DFT results

## monoclinic HfO2(-111) hydroxylated to 2.3 bridged and 2.3 terminal OH groups/nm², surface O atom (bonded to 3 Hf, and to C of the adsorbate; 1.0 Å below the adsorbate-free surface's top heavy atom) beside intact adsorbed COS, surface coverage 0.76 nm⁻²
r2SCAN+rVV10 results
remark: at best metastable, as a reacted form is lower
d_min(O–Hf): 2.16 angstrom
maximum O–Hf bond length: 2.39 angstrom
O–C(ads) bond length: 1.37 angstrom